Calculated properties

Task: estimate the r²SCAN result for PbSb2O6-type CaSb$_2$O$_6$.
Answer: ΔH$_f$ -2.14 eV atom⁻¹

Q: What does r2SCAN+D3(BJ) give for Ti5In6 in Immm?
A: The ΔH$_f$ is -0.19 eV atom⁻¹.

Task: estimate the rSCAN result for In$_5$NP$_3$As in No. 160 (remark: doubtful: it includes the strain energy of another functional's geometry).
Answer: ΔH$_f$ -0.20 eV atom⁻¹

Task: estimate the r²SCAN result for Ni$_3$Cu$_2$Ag$_4$ in No. 8.
Answer: ΔH$_f$ 0.15 eV atom⁻¹

Q: What does r²SCAN give for Zn$_3$MgSeTe$_3$ in No. 25?
A: The ΔH$_f$ is -0.77 eV atom⁻¹.

Task: estimate the GGA-PBEsol result for PtNbSi in No. 62.
Answer: ΔH$_f$ -0.87 eV atom⁻¹

Task: estimate the SevenNet-0 (machine-learned potential) result for NdSc3O8 in Cm.
Answer: ΔH$_f$ -2.80 eV atom⁻¹

Q: What does MS0 give for Nb$_2$HfSi$_2$ in No. 127 (remark: doubtful: it includes the strain energy of another functional's geometry)?
A: The ΔH$_f$ is -0.65 eV atom⁻¹.

Task: estimate the PET-MAD-S 1.6 (machine-learned potential) result for SrIrCuZn in R3m.
Answer: ΔH$_f$ -0.27 eV atom⁻¹

Task: estimate the r²SCAN result for Sn$_2$Sr$_2$Se$_3$S in No. 8.
Answer: ΔH$_f$ -1.42 eV atom⁻¹

Task: estimate the HSE result for SnMgNa$_2$Se$_4$ in No. 82 (remark: doubtful: it includes the strain energy of another functional's geometry).
Answer: ΔH$_f$ -1.01 eV atom⁻¹

Task: estimate the MACE-MPA-0 (machine-learned potential) result for Sc$_2$MgO in No. 160.
Answer: ΔH$_f$ -1.52 eV atom⁻¹